crystal & system & functional & remark & result \\
\hline
shorted capacitor of polar (Pca21) Hf0.5Zr0.5O2 (001) on Ti-ended TiN(111) and under Mo(110) & 8 cation planes thick, ordered alloy, rock-salt TiN and bcc Mo strained to fit the film, abrupt single-domain model, polarization counted from cubic fluorite, polarized toward the top interface & RPBE on r2SCAN+rVV10 geometries & the same calculation in HSE06 missed its lab check & electron barrier height for polarization directed away from the interface 0.88 eV; electron injection barrier at the electrode to which the polarization points 1.47 eV; p-type Schottky barrier with polarisation pointing away from the interface 3.28 eV; Φp (P pointing toward the interface) 2.69 eV \\
a shorted capacitor of wurtzite Al0.67Sc0.33N (0001) between Ti-ended TiN(111) electrodes & 8 cation planes thick, ordered alloy with zigzag chains of the rarer cation, rock-salt TiN strained to fit the film, abrupt single-domain model, with Al in place of all the outermost cations at its top interface, polarized toward the top interface & TASK on r2SCAN+rVV10 geometries & the same calculation in HSE06 missed its lab check; the electrode is strained by up to 5.6% & electron barrier height for polarization directed away from the interface 0.85 eV; electron injection barrier at the electrode to which the polarization points 2.08 eV; p-type Schottky barrier with polarisation pointing away from the interface 3.13 eV; Φp (P pointing toward the interface) 1.90 eV \\
shorted MIM capacitor with a monoclinic (P21/c) ZrO2(001) dielectric and Pt(110) electrodes & 8-cation-layer film on the polar-phase lattice, 2-fold axis a parallel to the polar phase's long axis, fcc Pt coherently strained to the film, sharp interfaces, monodomain & r2SCAN+rVV10 & the same calculation in HSE06 missed its lab check; the electrode is strained by up to 5.3%; an electrode reconstructed & average electron Schottky barrier of the top and bottom interfaces 1.73 eV; mean Schottky barrier for holes at the two interfaces 2.47 eV \\
ferroelectric orthorhombic (Pca2_1) ZrO2(111) sandwiched between short-circuited Cr(111) electrodes & monodomain film of 6 cation layers, body-centered cubic chromium strained to match it, abrupt interfaces, cubic fluorite as the nonpolar reference & spin-polarized r2SCAN+rVV10 on geometries relaxed without spin & the same calculation in HSE06 missed its lab check; the electrode is strained by up to 6.5%; an electrode reconstructed; sensitive to spin & electron barrier height for polarization directed away from the interface 0.82 eV; electron injection barrier at the electrode to which the polarization points 1.33 eV; p-type Schottky barrier with polarisation pointing away from the interface 3.58 eV; Φp (P pointing toward the interface) 3.07 eV \\
short-circuited CoSi2(001)/Hf0.5Zr0.5O2(001)/CoSi2(001) capacitor with a ferroelectric Pca2_1 film and Si-terminated electrodes & 8 cation planes thick, ordered alloy, fluorite-type CoSi2 strained to fit the film, abrupt single-domain model, polarization counted from cubic fluorite, with 1/2 O removed and 1/2 N added for each outermost cation at its top interface, polarized toward the top interface & RPBE on r2SCAN+rVV10 geometries & the same calculation in HSE06 missed its lab check; the electrode is strained by up to 5.1% & electron barrier height for polarization directed away from the interface 1.42 eV; electron injection barrier at the electrode to which the polarization points 1.85 eV; p-type Schottky barrier with polarisation pointing away from the interface 2.71 eV; Φp (P pointing toward the interface) 2.29 eV \\
short-circuited Mo(110)/HfO2(001)/Mo(110) capacitor with a polar Pca2_1 film & 8 cation planes thick, bcc Mo strained to fit the film, abrupt single-domain model, polarization counted from cubic fluorite, with 1 O added for each outermost cation at its top interface, polarized toward the top interface & RPBE on r2SCAN+rVV10 geometries & the same calculation in HSE06 missed its lab check & electron barrier height for polarization directed away from the interface 1.72 eV; electron injection barrier at the electrode to which the polarization points 1.76 eV; p-type Schottky barrier with polarisation pointing away from the interface 2.83 eV; Φp (P pointing toward the interface) 2.78 eV \\
short-circuited Ag(110)/Hf0.5Zr0.5O2(001)/Ag(110) capacitor with a polar Pca2_1 film & 8 cation layers, ordered cation arrangement, fcc silver pseudomorphic to the film, single ferroelectric domain, abrupt junctions, P relative to centrosymmetric cubic fluorite & r2SCAN+rVV10 & the same calculation in HSE06 missed its lab check; the electrode is strained by up to 6.8%; an electrode reconstructed & electron barrier height for polarization directed away from the interface 2.72 eV; electron injection barrier at the electrode to which the polarization points 2.25 eV; p-type Schottky barrier with polarisation pointing away from the interface 1.92 eV; Φp (P pointing toward the interface) 2.39 eV \\
ferroelectric orthorhombic (Pca2_1) ZrO2(111) sandwiched between short-circuited Pd(111) electrodes & film: 6 cation layers, single domain, electrodes: FCC Pd strained to film, interfaces: abrupt, polarization reference: cubic fluorite & HSE06 band edges on the r2SCAN+rVV10 line-up & this method missed its lab check & electron barrier height for polarization directed away from the interface 2.56 eV; electron injection barrier at the electrode to which the polarization points 2.40 eV; p-type Schottky barrier with polarisation pointing away from the interface 2.97 eV; Φp (P pointing toward the interface) 3.12 eV \\
wurtzite Al0.86B0.14N(0001) film sandwiched between two Pt(111) electrodes under short-circuit boundary conditions & 8 cation layers thick, ordered alloy with minority cations in zigzag chains, fcc Pt strained to match the film, abrupt interfaces, single domain & LDA on r2SCAN+rVV10 geometries & the same calculation in HSE06 missed its lab check; an electrode reconstructed & electron barrier height for polarization directed away from the interface 3.44 eV; electron injection barrier at the electrode to which the polarization points 3.38 eV; p-type Schottky barrier with polarisation pointing away from the interface 1.12 eV; Φp (P pointing toward the interface) 1.18 eV \\
a shorted capacitor of tetragonal (P4mm) BaTiO3 (001) between Ru(0001) electrodes & 11 cation planes thick, ending in BaO, hcp Ru strained to fit the film, single domain & PBEsol on r2SCAN+rVV10 geometries & the same calculation in HSE06 missed its lab check; an interface reacted & electron barrier height for polarization directed away from the interface 0.44 eV; electron injection barrier at the electrode to which the polarization points 0.58 eV; p-type Schottky barrier with polarisation pointing away from the interface 1.39 eV; Φp (P pointing toward the interface) 1.24 eV \\
wurtzite-type ZnO(0001) capacitor with C-terminated TiC(111) electrodes at zero bias & single-domain film of 8 cation layers, sharp interfaces, rocksalt TiC electrodes strained to the film lattice & HSE06 band edges on the r2SCAN+rVV10 line-up & this method missed its lab check; the electrode is strained by up to 5.7%; an electrode reconstructed; sensitive to the k-mesh; a band edge is near the Fermi level in r2SCAN+rVV10, so carriers may spill into the film & electron barrier height for polarization directed away from the interface -0.76 eV; electron injection barrier at the electrode to which the polarization points 0.10 eV; p-type Schottky barrier with polarisation pointing away from the interface 3.31 eV; Φp (P pointing toward the interface) 2.45 eV \\
wurtzite-type ZnO(0001) capacitor with O-terminated IrO2(101) electrodes at zero bias & 8 cation planes thick, rutile IrO2 strained to fit the film, abrupt single-domain model & RPBE on r2SCAN+rVV10 geometries & the same calculation in HSE06 missed its lab check; sensitive to spin; a band edge is near the Fermi level in r2SCAN+rVV10, so carriers may spill into the film & electron barrier height for polarization directed away from the interface 0.48 eV; electron injection barrier at the electrode to which the polarization points -0.16 eV; p-type Schottky barrier with polarisation pointing away from the interface 0.44 eV; Φp (P pointing toward the interface) 1.08 eV \\
short-circuited Mo(110)/ZrO2(001)/Mo(110) capacitor with a polar Pca2_1 film & N = 8 cation planes, bcc Mo electrodes strained to the film lattice, abrupt monodomain model, P from the cubic (Fm-3m) fluorite reference, top interface modified by −1/2 O and +1/2 N per outermost cation, P toward the top interface & PBEsol with a finer k-mesh on r2SCAN+rVV10 geometries & the same calculation in HSE06 missed its lab check & electron barrier height for polarization directed away from the interface 1.13 eV; electron injection barrier at the electrode to which the polarization points 0.51 eV; p-type Schottky barrier with polarisation pointing away from the interface 2.73 eV; Φp (P pointing toward the interface) 3.36 eV \\
tetragonal P4mm BaTiO3(001) ferroelectric capacitor with Pt(001) electrodes under short-circuit boundary conditions & 17-cation-plane film, BaO-ended, fcc Pt epitaxially strained to the film, abrupt interfaces, one polar domain, outermost cation layer at the top interface 100 % Ca, negative bound charge at the top interface & r2SCAN+rVV10 & the same calculation in HSE06 missed its lab check & electron barrier height for polarization directed away from the interface 0.91 eV; electron injection barrier at the electrode to which the polarization points 1.13 eV; p-type Schottky barrier with polarisation pointing away from the interface 1.32 eV; Φp (P pointing toward the interface) 1.10 eV \\
shorted capacitor of wurtzite Al0.67Sc0.33N (0001) on Pt(111) and under W-ended WN(0001) & 8 cation planes thick, ordered alloy with zigzag chains of the rarer cation, fcc Pt and NiAs-type WN strained to fit the film, abrupt single-domain model, polarized away from the top interface & HSE06 band edges on the r2SCAN+rVV10 line-up & this method missed its lab check & electron barrier height for polarization directed away from the interface 1.09 eV; electron injection barrier at the electrode to which the polarization points 2.58 eV; p-type Schottky barrier with polarisation pointing away from the interface 3.23 eV; Φp (P pointing toward the interface) 1.74 eV \\
wurtzite Al0.86B0.14N(0001) film sandwiched between two Rh(111) electrodes under short-circuit boundary conditions & 8 cation layers thick, ordered alloy with minority cations in zigzag chains, fcc Rh strained to match the film, abrupt interfaces, single domain & PBEsol on r2SCAN+rVV10 geometries & the same calculation in HSE06 missed its lab check & electron barrier height for polarization directed away from the interface 3.19 eV; electron injection barrier at the electrode to which the polarization points 2.39 eV; p-type Schottky barrier with polarisation pointing away from the interface 1.18 eV; Φp (P pointing toward the interface) 1.98 eV \\